{"formula": "Mo3Al", "sg": "No. 223", "case": "Cr3Si-type, uniaxial tension along [111], other stress components relaxed", "xc": "r2SCAN meta-GGA", "lowest phonon frequency at 20% tensile strain (small-supercell wavevectors, translational modes excluded, negative if imaginary) [THz]": 0.98}